First-principles data

LDA run on SeOH2 (space group Pca21, No. 29) (remark: doubtful: it relaxed to a cell whose proportions differ from the given one's by over 8%) finished: volume = 10.7 Å³ per atom
r2SCAN run on Al3NbMo4 (space group P4/mmm, No. 123), (100)-plane biaxial strain: -1% finished: volume = 15.5 Å³ per atom
PET-OMat-S (machine-learned potential) run on Fe2Co3Pt (space group P-3m1) finished: volume = 12.1 Å³ per atom
r2SCAN run on PdAu5Ni4 (space group Cmmm, No. 65) finished: volume = 14.5 Å³ per atom